Within TASK, NaBrF6 [R-3m] (remark: doubtful) is found to have an electron effective mass m* of 2.22 m0. Within DFT-HSE06, MgCdS2 [P3m1] (on the lattice of MgZnS2) is found to have an electron effective mass m* of 0.23 m0. 9R perovskite BaSiO3 (+1.5% biaxial strain in the (0001) plane) was studied in DFT-r2SCAN, where its electron effective mass m* equals 0.41 m0. Within DFT (LDA), MgZn3STe3 [R3m] is found to have an electron effective mass m* of 0.14 m0. C3H20N4Te10 [Fmm2] was studied in r2SCAN+rVV10, where its electron effective mass m* equals 0.94 m0. Bi2SbGaS6 [R3m] was studied in r2SCAN+D3(BJ) (remark: doubtful), where its electron effective mass m* equals 0.33 m0. Within WC, Hg3PI3 [Pm] is found to have an electron effective mass m* of 0.11 m0. Cl [Pbca] was studied in HSE12s, where its electron effective mass m* equals 2.64 m0. Within DFT-PBEsol, thortveitite-type Zn2V2O7 (remark: doubtful: it relaxed to a cell whose proportions differ from the given one's by over 8%) is found to have an electron effective mass m* of 1.33 m0. Mg3CdO4 [Cmmm] was studied in r2SCAN+rVV10, where its electron effective mass m* equals 0.31 m0. Within rVV10, Pb2CdO2I2 [C2/m] is found to have an electron effective mass m* of 0.44 m0. Within DFT-PBEsol, Ba3SrNi4O8 [Imm2] (remark: doubtful: the gap is so narrow that the bands may be inverted) is found to have an electron effective mass m* of 1.86 m0. Ba3CaHf2Se8 [P-3m1] was studied in DFT-PBEsol, where its electron effective mass m* equals 0.38 m0. Within DFT-r2SCAN, BaZnO2 [P3121] is found to have an electron effective mass m* of 0.39 m0. In4SiO8 [C2/m] was studied in mBJ, where its electron effective mass m* equals 0.35 m0. Bi2SSe2 [C2/m] (at 0.5 GPa) was studied in DFT (LDA), where its electron effective mass m* equals 0.18 m0.